First-principles data

PBEsol ΔSCF on HSE06 geometries gives a Ge atom (bonded to 3 O at 1.75 to 1.77 Å and 1 Ge at 2.51 Å; 1.4 Å from the defect's centre; 2.9 Å into the amorphous GeO2 from the interface) at an O vacancy (charge 0; 1.5 Å into the amorphous GeO2 from the interface) in a stack of Ge(001)–GeO2 interface (remark: atoms' shifts narrowly missed their lab check; one small model of the interface; includes this model's interface dipole) a Ge 2p binding energy minus its mean over interior atoms of the germanium without the defect of 1.21 eV, an initial-state term of the Ge 2p XPS chemical shift, measured from the mean peak position within the Ge layer of the defect-free model of 0.09 eV and a contribution of final-state effects to ΔEB(Ge 2p), measured from the mean EB inside the Ge without the defect of 1.12 eV.
r²SCAN+rVV10 predicts that a shorted capacitor of polar (Pca21) Hf0.5Zr0.5O2 (111) between Ru(0001) electrodes (6 cation planes thick, ordered alloy, hcp Ru strained to fit the film, abrupt single-domain model, polarization counted from cubic fluorite, with Sn in place of all the outermost cations at its top interface, polarized away from the top interface) (remark: the same calculation in HSE06 missed its lab check; the film became distorted at an interface) has an n-type SBH (polarization away from the interface) of 2.49 eV, an n-type SBH (polarization into the interface) of 2.11 eV, a hole SBH at the interface on the tail side of the polarization vector of 2.04 eV and a hole SBH at the interface on the head side of the polarization vector of 2.42 eV.
BEEF-vdW on rescaled rev-vdW-DF2 geometries gives I in place of one Ti atom 2.2 Å below the TiN(100) surface (remark: the same calculation in rev-vdW-DF2 missed its lab check on pure metals; run without spin, though it may be magnetic; metastable, as the impurity lies over 1 eV lower away from the site) a substitutional formation energy E_f (μ_I from gaseous HI minus 1/2 H2, μ_Ti from bulk solid Ti) of 12.10 eV and a segregation energy relative to the equivalent site 4.2 Å below the surface (negative if this site is favored) of 0.80 eV.
PBEsol on r²SCAN geometries predicts that Nb at an Ti site in a-Ti38B25N37 (averaged over sites) (remark: not checked against measurements; a learned potential made the glass; sites were chosen for an easy hop of the host's atom) has a vacancy binding energy, Eb, with a neighbouring Ti vacancy (positive if attractive) of 0.04 eV.
r²SCAN+rVV10//rev-vdW-DF2 predicts that Al(CH3)2Cl(ad) → Al(CH3)2(ad) + Cl(ad) on Al/Co-terminated CoAl(110) precovered with PF3 at 3.3 × 10¹⁴ cm⁻² (surface cell area 0.91 nm²) (remark: the same calculation in rev-vdW-DF2 missed its lab check on clean surfaces' barriers; the energy of spin polarization is rev-vdW-DF2's; the saddle is mainly another motion than the bond's breaking; the slab's lower magnetic state isn't used) has an Ea,app (from the gas-phase reactant) of -1.38 eV.
harmonic transition-state theory on r²SCAN+rVV10//rev-vdW-DF2 predicts that Si3H8* → SiH3SiHSiH3* + H* on NbSi2(10-12), Si-terminated, 7.8 CH3O nm⁻² precoverage (surface cell area 1.53 nm²) (remark: the same calculation in rev-vdW-DF2 missed its lab check on clean surfaces' barriers; the surface itself rearranges; the barrier may be too low, as DFT didn't follow the whole path) has a log10 γ (reaction probability per gas-phase collision with the surface, no blocking by the layer, 300 °C) of -19.4.
r2SCAN predicts that an O atom (bonded to 1 In and 3 Zn; 3.31 Å from the defect) at two interstitial H from a split H2 (charge 0; as one H on metal and a hydroxyl; the metals nearest to either H are Zn at 1.6 Å, Zn at 1.7 Å, Zn at 2.5 Å, Zn at 2.5 Å and In at 2.7 Å) in amorphous In-Zn oxide (In:Zn = 1:3) (remark: not checked against measurements; a learned potential made the glass; includes a lasting rearrangement of the glass; with the core hole its sign may differ) has an initial-state contribution to the O 1s binding energy shift from the average over O atoms in the defect-free film of 0.19 eV and an initial-state contribution to the O 1s binding energy shift, referenced to the same atom with no defect present of 0.25 eV.
r2SCAN gives Ni on Mg's site in MgO [Fm-3m] (in its lowest form at each charge) (remark: the supercell may bias an open shell's anisotropy; not checked against measurements) a lowest eigenvalue of the elastic dipole tensor in charge state +1, with the Fermi level at the VBM (positive for lattice expansion) of -3.1 eV, a median eigenvalue of Pij for q = +1 and EF = Ev (positive = lattice expansion) of -3.1 eV and a P1 in the +1 charge state for EF = Ev (elastic dipole principal values ordered P1 ≥ P2 ≥ P3, positive for dilatation of the crystal) of 0.9 eV.
HSE06 at r²SCAN's lattice gives the (C_O + V_O) complex in HfO4Zr [Pc] (C1-symmetry defect of charge +3 at a 3-fold coordinated oxygen site, polar orthorhombic structure with alternating (001) layers of hafnium and zirconium) a length of the defect's C-O bond of 1.393 Å.
PBE0-D3(BJ)/SMD//B3LYP-D4 gives the oxidation by aqueous H2O2 of the Si–Si bond in silicon modeled as a Si(SiH3)(OH)2–SiH3 cluster (2 additional explicit water molecules, 1 M etchant, stepwise oxidation) (remark: this method missed its lab check) an activation free energy at 25 °C (largest rise from the reactants or any earlier minimum) of 77.8 kJ mol⁻¹ and a base-10 logarithm of the per-bond Eyring rate in s⁻¹ at 25 °C and an etchant concentration of 1 mol L⁻¹ of -0.8.
TASK predicts that near-interface H interstitial in SiO2/Ge(001) (depth 7.2 Å in Ge (interface 2), bonded to 2 Ge in charge state +1 and to 1 Ge in charge state -1) (remark: one site in one model; shallow levels aren't counted) has a stable charge state q for EF = EV (Ge) of 1 e and a stable defect charge at the n-type limit of the Ge gap (EF = E_CBM) of -1 e.
PBEsol predicts that the band of the skeletal bend at Mo bonded to five C and O (mixed with the skeletal bend at C bonded to Mo and O; 2 modes per cell) at the reacting site after the step Mo(CO)6 → Mo(CO)5* + CO on low-cristobalite SiO2(101) (single-silanol coverage: 4.9 nm⁻²) (cell area 1.6 nm²) (remark: such values missed their lab check in r2SCAN+rVV10; the product may have lower forms) has an intensity-weighted ⟨ν̃_harm⟩ of 631 1/cm.
PBEsol on r²SCAN geometries gives an extra Ni atom in amorphous phosphosilicate with eight Si per P (total charge +2, EF halfway between the band edges, sample mean over cells with the metal at each cell's lowest-energy site) (remark: not checked against measurements; the glass is a bond-switching model) a solution energy with bulk nickel as the reference state of 4.40 eV and an E_sol (ref. free Ni atom) of -1.06 eV.
LAK on r²SCAN geometries predicts that a Ga atom (bonded to 4 O; 3.55 Å from the defect) at an O vacancy holding two H (charge +2; as one H on metal and a hydroxyl; the missing O was bonded to 3 Ga; nearest metals Ga at 1.7 Å, Ga at 2.1 Å, Ga at 2.9 Å, Ga at 3.3 Å and Ga at 3.4 Å) in amorphous Ga2O3 (remark: such values missed their lab check; a learned potential made the glass) has a C_Q(⁷¹Ga) of -14.4 MHz.
r²SCAN+rVV10//rev-vdW-DF2 gives *CH3NH → *CH2NH + *H on the Al/Ru-terminated RuAl(110) facet (remark: not checked against measurements; the slab's lower magnetic state isn't used) a reaction energy relative to isolated adsorbed species, without coadsorbate interactions of -0.59 eV.
B3LYP-D4/C-PCM predicts that the fourth transition state in the aqueous cleavage of the Si-O bond of SiF-O at a corner of the prism Si6O9, on the edge between its two triangles, whose other corners bear H (a cluster model of SiO2) by water (3 further explicit waters, in pure water, associative path; at this point: Si-O breaks) has a distance between the central Si and the leaving O of 2.111 Å and an imaginary frequency magnitude of 66 1/cm.
LAK on r²SCAN geometries gives a Ga atom (neighbours O at 1.82, 1.84, 1.87 and 1.93 Å; nearest metal Ga at 3.03 Å; 3.8 Å from the defect) at an O vacancy holding one H (charge 0; as H on metal; the missing O was bonded to 3 Ga; nearest metals Ga at 1.8 Å, Ga at 1.9 Å, Ga at 2.5 Å, Ga at 3.0 Å and Zn at 3.0 Å) in amorphous Ga-Zn oxide (Ga:Zn = 5:1) (remark: a learned potential made the glass; this form is never the stable one in HSE06) an atomic s spin population ρs in the PAW sphere of -0.002 electrons, a p-orbital spin population in the atom's PAW sphere of -0.002 electrons and a d-orbital spin population in the atom's PAW sphere of 0.001 electrons.
RPBE//r²SCAN+rVV10 predicts that the reaction N(surface) + 3 HF(g) → 3 F(surface) + NH3(g) on initially bare TaN(100) in its cubic phase, after F-for-N substitution of 5.2 N per nm² at 3 F per N (0.77 nm² surface cell) (remark: not checked against measurements; a rebuilt layer, which a real surface needn't reach; r2SCAN+rVV10's magnetism here may be an artefact; the slab may be too thin; the starting surface has a lower form) has an average reaction energy from zero to this coverage of -3.66 eV and a ΔEr averaged over the coverage interval starting at 2.6 nm⁻² and ending at this coverage of -3.67 eV.
CCSD(T)//ωB97X-D3(BJ) predicts that the gas-phase ion-pair formation e⁻ + Nb(NtBu)F → NbF⁻ + NtBu⁺ (rearranged) + e⁻ (remark: not checked against measurements; some of this molecule's thresholds have a large triples correction; a ground state's spin is unsure) has a thermochemical threshold at 0 K of 10.75 eV.
harmonic transition-state theory on optB88-vdW//rev-vdW-DF2 gives the reaction Ir(cod)(Cp)* + O* → Ir(cod)* + cyclo[CH(O)CHCHCHCH]* on Ir(211) (cod: 1,5-cyclooctadiene) (remark: the same calculation in rev-vdW-DF2 missed its lab check on barriers; an adsorbate's ring lies on the surface, and has nearly left its metal; the saddle is only one stage's, and another may be higher; the barrier may be far too high, as the path may not begin at the reactant's lowest pose; DFT didn't follow the whole path) a base-10 logarithm of the per-site forward rate constant in s⁻¹ at 200 °C and unit coverages of -15.6, a base-10 logarithm of the per-site forward rate constant in s⁻¹ at 300 °C and unit coverages of -10.8 and a base-10 logarithm of the per-site forward rate constant in s⁻¹ at 400 °C and unit coverages of -7.4.
rev-vdW-DF2 predicts that SiH3N(CH3)2 on O-precovered (12.3 O/nm²) Ru/Si-terminated CsCl-type RuSi(110) (surface cell area 0.97 nm²) (remark: the surface itself rearranges; the layer rearranges into a lower form than its reference; an adsorbed state may be short-lived; it may split as it lands; the search may have missed a lower arrangement of the layer; may include a further rebuilding of the surface) has a net adsorbate charge (Bader partitioning of the electron density) of 0.09 e, an adsorption-induced work function change of -0.26 eV and an ω_max of the adsorbate (harmonic) of 3008 1/cm.
PBEsol on HSE06 geometries gives N on O's site with added H (charge +6; 1.2 Å into the amorphous In3GaZn2O8 from the interface; nearest its centre are H at 1.2 Å, N at 1.2 Å and O at 1.3 Å) in a stack of amorphous HfO2/amorphous In3GaZn2O8 heterostructure (remark: atoms' shifts narrowly missed their lab check; one small model of the interface; includes a wider rearrangement of the stack; atoms move off their sites) an O 1s ΔBE due to the defect (initial state, single atom, r = 3.2 Å from the defect centre) of 0.49 eV, an In 3d ΔBE due to the defect (initial state, single atom, r = 3.4 Å from the defect centre) of 0.61 eV, an O 1s ΔBE due to the defect (initial state, single atom, r = 3.4 Å from the defect centre) of 0.59 eV, an O 1s ΔBE due to the defect (initial state, single atom, r = 3.6 Å from the defect centre) of 1.33 eV, an O 1s ΔBE due to the defect (initial state, single atom, r = 3.8 Å from the defect centre) of 0.39 eV and an In 3d ΔBE due to the defect (initial state, single atom, r = 3.8 Å from the defect centre) of 0.78 eV.
r2SCAN gives a Zn atom (bonded to 4 O; 3.84 Å from the defect) at an O vacancy with one H 3.7 Å away (charge -1; as H on metal; the missing O was bonded to 1 In and 2 Zn; the metals nearest to the vacant site are Zn at 1.7 Å, In at 1.8 Å, Zn at 1.8 Å, Zn at 3.0 Å and In at 3.4 Å) in In-Zn-O in the amorphous phase (In:Zn at. ratio 2:1) (remark: such values missed their lab check; a learned potential made the glass; it may ionize in a larger cell; metals trap two of the electrons, and in HSE06 such forms are almost never as stable as charge +1) a ⁶⁷Zn NMR quadrupolar coupling parameter C_Q of -29.3 MHz and a ηQ of 0.62.
r2SCAN gives the (Al_Y + O_i) complex in cubic O3Y2 (charge +2, on the Y site with 6 O at 2.25 to 2.33 Å, atom: Y with 6 O at 2.19 to 2.69 Å, 3.6 Å from the defect) a ground-state q_Bader(Y) of 2.20 e and a change in Y Bader charge relative to the perfect crystal of 0.00 e.